DFT results

Q: What does PBEsol on HSE06 geometries give for H at an interstitial site adjacent to Au on a lattice site (Hᵢ–Au_Si) in diamond cubic silicon (charge -1, spin 1/2, about C1 symmetry, nucleus: Si with 4 Si at 2.36 to 2.37 Å, 3.81 Å from the atom with the most spin) (remark: the isotropic part lacks core polarization)?
A: The isotropic ²⁹Si hyperfine coupling a is -25.7 MHz and the axial ²⁹Si hyperfine coupling b (A∥ = a + 2b) is -4.23 MHz.

Task: estimate the DD-PBE0 on HSE06 geometries result for Ti incorporated on the Si sublattice (Ti_Si) in 4H-silicon carbide (4H polytype, charge -1, spin 1/2, on the quasi-cubic site of Si, about C1 symmetry, nucleus: Si with 4 C at 1.83 to 1.90 Å, 3.13 Å from the atom with the most spin) (remark: not fully relaxed; sensitive to the k-mesh; rough, as it's sensitive to the k-mesh; the isotropic part lacks core polarization).
Answer: isotropic ²⁹Si hyperfine coupling a -35.5 MHz and axial ²⁹Si hyperfine coupling b (A∥ = a + 2b) -1.29 MHz

Task: estimate the DD-PBE0 on HSE06 geometries result for Au at an interstitial site (Auᵢ) in beta-silicon nitride (No. 176) (charge -2, spin 1/2, about Cs symmetry, nucleus: Si with 4 N at 1.74 to 1.79 Å, 2.92 Å from the atom with the most spin) (remark: this charge is never the stable one; the isotropic part lacks core polarization).
Answer: isotropic ²⁹Si hyperfine coupling a -10.3 MHz and axial ²⁹Si hyperfine coupling b (A∥ = a + 2b) -0.69 MHz

Task: estimate the HSE result for C on O's site next to P on Si's site in alpha-quartz SiO2 (P3221) (charge +1, spin 1, about C1 symmetry, nucleus: Si with 3 O at 1.60 to 1.61 Å and 1 C at 1.82 Å, 1.82 Å from the atom with the most spin) (remark: the isotropic part lacks core polarization).
Answer: isotropic ²⁹Si hyperfine coupling a 29.7 MHz and axial ²⁹Si hyperfine coupling b (A∥ = a + 2b) 1.34 MHz